- Li₂TlPSe₄ in I4̄2m, No. 121: r2SCAN+rVV10 electron DOS mass m_de 1.3 m_e, 300 K effective density of conduction-band states N_C 3.7e+19 per cm³, energy of the next conduction band above the lowest one 1.13 eV, hole effective mass 0.51 m_e, valence-band density-of-states effective mass 2.4 m_e, hole effective density of states (Nv) at 300 K 9.5e+19 per cm³
- Na₃ReO₄(OH)₂ in P2₁/m, No. 11: DFT-r2SCAN energy above the convex hull 0.0 meV/atom, cohesive energy 4.44 eV atom⁻¹, volumetric mass density 4.25 g/cm³, formation energy E_f calculated with spin–orbit coupling (SOC) -1.727 eV atom⁻¹
- RhPdPt₂ in P4/mmm, No. 123: DFT-r2SCAN mean Bader basin volume V_Bader of Rh 13.8 Å³, mean Bader basin volume V_Bader of Pd 13.6 Å³, mean Bader basin volume V_Bader of Pt 16.0 Å³
- CaHAt₂ in P1̄, No. 2: r2SCAN+rVV10 shifted to the HSE06 gap RI (long-wavelength limit) 2.00, ε_inf 4.00, index of refraction n for 589 nm light 2.07, optical birefringence (λ → ∞) 0.041, birefringence at a wavelength of 589 nm 0.048, Abbe number (ν_d) 20